Crystal	Case	Method	Remark	ΔE_rxn (separated reactants → adsorbed products) [eV]
amorphous HfO2 surface bearing 6.7 OH groups per nm²	reaction [C5H9O2]* + HfCl4 → Cl* + [C5H9O2]HfCl3* at a full inhibitor layer of pivalic acid (bound by tBuCOOH + OH* → C5H9O2* + H2O; 3.3 per nm²), simulation cell cross-section 1.19 nm²	optB88-vdW//r2SCAN+rVV10	not checked against measurements; one patch of a glass that a learned potential made	-1.32